{"formula": "Cs3YAc2O6", "sg": "C2/m", "xc": "hybrid DFT (HSE06)", "computed Eg^dir [eV]": 3.84, "computed Eg^SOC [eV]": 3.61, "computed lowest direct bandgap including spin-orbit interaction [eV]": 3.61}
{"formula": "C3H6KNO5", "sg": "P21/c, No. 14", "xc": "hybrid DFT (HSE06)", "computed Eg^dir [eV]": 6.19, "computed Eg^SOC [eV]": 6.19}
{"formula": "Pd8SiP2", "sg": "C2/m, No. 12", "xc": "DFT (r2SCAN)", "real dielectric function ε1(633 nm)": -1.6, "imaginary permittivity ε″ at 633 nm": 20}
{"formula": "Ta6WAl", "sg": "Pm-3, No. 200", "xc": "DFT (r2SCAN)", "mean net atomic charge of Ta from Bader analysis [e]": 0.22, "mean net atomic charge of W from Bader analysis [e]": -1.25, "mean net atomic charge of Al from Bader analysis [e]": -0.05}
{"formula": "Ca2CuIrN2", "sg": "Pmmm, No. 47", "xc": "DFT (r2SCAN)", "mean net atomic charge of Ca from Bader analysis [e]": 1.46, "mean net atomic charge of Cu from Bader analysis [e]": 0.24, "mean net atomic charge of Ir from Bader analysis [e]": -0.17, "mean net atomic charge of N from Bader analysis [e]": -1.50}
{"formula": "chalcopyrite AgAlS2", "sg": "I-42d", "xc": "r2SCAN shifted to the HSE06 gap", "direct absorption onset at α = 1 μm⁻¹ [eV]": 3.34, "computed blueshift of the absorption onset from the bandgap [eV]": 0.19, "direct absorption onset at α = 10 μm⁻¹ [eV]": 4.55, "linear absorption coefficient (direct transitions, 589 nm) [per μm]": 0.00, "ideal solar cell efficiency for a 0.5 μm thick absorber with direct absorption only [%]": 2.2}
{"formula": "NaLi2CuF6", "sg": "R3, No. 146", "xc": "DFT (r2SCAN)", "enthalpy of formation [eV/atom]": -2.6}
{"formula": "RbK2LaF6", "sg": "R3, No. 146", "xc": "r2SCAN + SOC", "valence-band spin splitting [meV]": 14, "spin-splitting parameter α of the valence band [eV Å]": 0.10, "spin splitting ΔCB [meV]": 0.00}
{"formula": "C12H13Cl3N4O", "sg": "P-1, No. 2", "xc": "r2SCAN+rVV10", "electron density-of-states effective mass [m_0]": 5.8, "effective density of states at the conduction band edge at 300 K [cm^-3]": 3.5e+20, "gap to the next-higher conduction band [eV]": 0.11, "valence-band hole effective mass [m_0]": 5.8, "valence-band density-of-states effective mass [m_0]": 8.7, "valence-band effective DOS at 300 K [cm^-3]": 6.5e+20}
{"formula": "Sc6Cu2Al", "sg": "Immm, No. 71", "xc": "DFT (r2SCAN)", "computed electronic band gap [eV]": 0.0}
{"formula": "Au3InBi", "sg": "P21/m, No. 11", "xc": "DFT (r2SCAN)", "real dielectric function ε1(633 nm)": -16, "imaginary permittivity ε″ at 633 nm": 25}
{"formula": "MoRuB", "sg": "Pnma, No. 62", "xc": "DFT (r2SCAN)", "Mo 4d orbital occupancy per atom": 5.1, "Mo 4d-band center vs. EF (occupied states) [eV]": -3.09, "Ru 4d orbital occupancy per atom": 7.1, "Ru 4d-band center vs. EF (occupied states) [eV]": -3.52, "B 2p orbital occupancy per atom": 2.4, "B 2p-band center vs. EF (occupied states) [eV]": -4.32}
{"formula": "CaReN2", "sg": "P4/mmm, No. 123", "xc": "DFT (r2SCAN)", "unscreened free-carrier plasma energy ħω_p [eV]": 6.68, "lowest of the three principal unscreened plasma energies [eV]": 4.62, "ħω of the lowest plasmon [eV]": 5.50, "absorptance averaged over the solar spectrum in the opaque limit [%]": 37, "T_vis of a 10 nm film [%]": 26, "hyperbolic bandwidth [eV]": 0.00}
{"formula": "Y6CuAl2", "sg": "P42/mnm, No. 136", "xc": "DFT (r2SCAN)", "mean atomic volume [Å^3/atom]": 26}
{"formula": "RhCu5Au4", "sg": "P4/mmm, No. 123", "xc": "DFT (r2SCAN)", "plasma frequency [eV]": 5.61, "square root of the mean-square Fermi velocity [×10⁵ m/s]": 6.04, "product of resistivity and mean free path [×10⁻¹⁶ Ω m²]": 10.5, "min. plasma freq. [eV]": 3.97, "Drude plasma energy (maximum over directions) [eV]": 6.28, "figure of merit ρλ along the optimal transport axis [×10⁻¹⁶ Ω m²]": 8.55}
{"formula": "RbAg2F5", "sg": "C2/c, No. 15", "xc": "DFT (r2SCAN)", "average volume of rubidium atoms by Bader partitioning [Å³]": 26.8, "average volume of silver atoms by Bader partitioning [Å³]": 16.1, "average volume of fluorine atoms by Bader partitioning [Å³]": 15.5}
{"formula": "BaCa2BiAs", "sg": "P4mm", "xc": "r2SCAN+rVV10 shifted to the HSE06 gap", "refractive index in the long-wavelength limit": 2.70, "high-frequency dielectric constant": 7.29, "optical constant n at 589 nm": 3.53, "static electronic birefringence": 0.060, "birefringence at a wavelength of 589 nm": 0.084, "direct absorption onset at α = 1 μm⁻¹ [eV]": 1.95}
{"formula": "ScMg2In", "sg": "Amm2, No. 38", "xc": "DFT (r2SCAN)", "plasma frequency [eV]": 4.04, "square root of the mean-square Fermi velocity [×10⁵ m/s]": 5.78, "product of resistivity and mean free path [×10⁻¹⁶ Ω m²]": 18.4, "min. plasma freq. [eV]": 3.60, "Drude plasma energy (maximum over directions) [eV]": 4.76, "figure of merit ρλ along the optimal transport axis [×10⁻¹⁶ Ω m²]": 14.1}
{"formula": "YAlGe", "sg": "Cmcm, No. 63", "xc": "DFT (r2SCAN)", "bulk modulus B0 [GPa]": 88}
{"formula": "Na4Y3PuSe8", "sg": "R-3m, No. 166", "xc": "r2SCAN+rVV10", "mean net atomic charge of Na from Bader analysis [e]": 0.86, "mean net atomic charge of Y from Bader analysis [e]": 1.97, "mean net atomic charge of Pu from Bader analysis [e]": 1.73, "mean net atomic charge of Se from Bader analysis [e]": -1.38}
{"formula": "PbSn2GeTe4", "sg": "P2/m, No. 10", "xc": "r2SCAN+rVV10", "computed lowest direct bandgap including spin-orbit interaction [eV]": 0.10}
{"formula": "MnAu2Zn8", "sg": "Immm, No. 71", "xc": "DFT (r2SCAN)", "mean atomic volume [Å^3/atom]": 15}
{"formula": "LaPuO2Br2", "sg": "P4mm, No. 99", "xc": "r2SCAN+rVV10 shifted to the HSE06 gap", "computed blueshift of the absorption onset from the bandgap [eV]": 0.06, "direct absorption onset at α = 10 μm⁻¹ [eV]": 5.75, "linear absorption coefficient (direct transitions, 589 nm) [per μm]": 0.00, "ideal solar cell efficiency for a 0.5 μm thick absorber with direct absorption only [%]": 7.6}
{"formula": "ZnIn2Se4", "sg": "P-42m, No. 111", "xc": "r2SCAN+rVV10", "C11 [GPa]": 59.6, "C12 [GPa]": 34.3, "C13 [GPa]": 34.5, "C33 [GPa]": 58.2, "C44 [GPa]": 31.3, "C66 [GPa]": 31.4}